Computed values

Calculations on V2LaSr3O8 in Amm2 with r²SCAN+U shifted to the HSE06 gap yield a long-wavelength index of refraction of 2.45, an ion-clamped dielectric constant of 6.02, a Δn (long-wavelength limit) of 0.513, a refractive-index anisotropy at 589 nm of 1.129, a direct-transition absorption onset at α = 1 × 10⁴ cm⁻¹ of 1.76 eV and a calculated absorption onset relative to the band gap of 0.00 eV.